[r2SCAN ΔSCF on r2SCAN+rVV10 geometries] hydroxylated monoclinic HfO2(-111), with 2.3 terminal OH and 2.3 bridging OH per nm², O atom (in C8H10O2Ru; bonded to C) of the adsorbed product of the step Ru(dmbd)(CO)3 → Ru(dmbd)(CO)2* + CO (dmbd = 2,3-dimethylbutadiene), coverage 0.76 per nm² (remark: its lab check passed, but had no case like this; the product may have lower forms): O 1s binding energy (referenced to the vacuum level of the adsorbate-free surface, calibrated to one measured line) = 538.16 eV, O 1s relative binding energy (substrate line set to zero) = 2.96 eV, O 1s CLS in the initial-state approximation, relative to the substrate peak = 2.13 eV, final-state (screening) contribution to the O 1s binding energy shift from the substrate line = 0.83 eV